Calculated properties

HfTaMn (I4mm, no. 107)
functional: DFT-r2SCAN
resistivity × MFP, worst axis: 18.4 ×10⁻¹⁶ Ω m²

Ca₈Mg₂Au (C2/m, no. 12)
functional: DFT-r2SCAN
bare Drude plasma energy: 3.08 eV
lowest principal unscreened plasma frequency: 3.01 eV
lowest-energy plasmon: 9.43 eV
plasmonic FOM (−Re ε/Im ε) at 633 nm: 1.4
total solar absorptance of an opaque surface: 28 %
luminous transmittance of a 10 nm thick film: 57 %

La₂Rh₉B₆ (P6/mmm, no. 191)
functional: DFT-r2SCAN
shortest Rh–B bond length: 2.14 angstrom
shortest La–Rh bond length: 3.01 angstrom

Ba₂Si (Fm-3m, no. 225)
functional: DFT-r2SCAN
conduction-band effective mass: 0.85 m_0

stillwellite-type PrGeBO₅ (P3₁, no. 144)
functional: DFT-r2SCAN
shear elastic modulus: 71.0 GPa
E-modulus: 184 GPa
lateral contraction ratio ν: 0.29
density: 5.28 g cm⁻³
bulk modulus B: 148 GPa
AU: 0.09

Mg₃PdPt₂In₃ (P-62m, no. 189)
functional: DFT-r2SCAN
Pd quadrupolar coupling constant CQ (absolute value): 85.3 MHz
max. NQR freq. (Pd): 25.6 MHz
In-site Vzz: 8.28 ×10²¹ V/m²
ηQ(In): 0.59
In quadrupolar coupling constant CQ (absolute value): 155 MHz
max. NQR freq. (In): 25.0 MHz

Ti₃Mn (Immm, no. 71)
functional: DFT-r2SCAN
real part of the dielectric function at 633 nm: 9.6
dielectric loss factor ε″ at 633 nm wavelength: 28

KBeAcF₆ (P2₁/m, no. 11)
functional: DFT-r2SCAN
K-site Vzz: -0.79 ×10²¹ V/m²
ηQ(K): 0.66
K quadrupolar coupling constant CQ (absolute value): 1.15 MHz
max. NQR freq. (K): 0.613 MHz
Be-site Vzz: 0.038 ×10²¹ V/m²
ηQ(Be): 0.92

V₂CSb (P6₃/mmc, no. 194)
functional: DFT-r2SCAN
real part of the dielectric function at 633 nm: -4.5
dielectric loss factor ε″ at 633 nm wavelength: 19

Pd8Ga2S (C2/m)
functional: DFT-r2SCAN
Ga-site Vzz: 2.60 ×10²¹ V/m²
ηQ(Ga): 0.05
Ga quadrupolar coupling constant CQ (absolute value): 10.8 MHz
max. NQR freq. (Ga): 5.38 MHz
S-site Vzz: -1.28 ×10²¹ V/m²
ηQ(S): 0.03

Rb₂WI₂Br₄ (I4/mmm, no. 139)
functional: DFT-HSE06
calculated smallest direct band-gap energy Eg,dir: 1.18 eV

Ba2FeGe2O7 (P-421m)
functional: r2SCAN+U
Néel temperature TN: 3.5 K
mean-field ordering temperature: 8.7 K
Curie-Weiss temperature θCW: -9.4 K
magnon energy bandwidth: 1.1 meV
max. magnon speed: 0.73 km/s